DFT results

When Hf4N3 (R-3m) is calculated with r2SCAN meta-GGA, the cell volume per atom is 13 Å³ per atom.